Simulation summary

formula & symmetry & method & remark & energy of mixing from ZrTiF6 and ZrTiCl6 in the Fm-3m structure [meV/atom] \\
\hline
ZrTiCl4F2 & I4/mmm & SevenNet-l3i5 (machine-learned potential) & doubtful: the cell and its end members may not have kept one structure & 44.54 \\